| Crystal | Symmetry | System | Method | Formation energy [eV/atom] |
|---|---|---|---|---|
| CoGeLa2MnSi | Pm | 2/2 superlattice | SevenNet-l3i5 (machine-learned potential) | -0.59 |
| BrCsI2Sn perovskite | P4/mmm | - | DFT-PBEsol | -1.20 |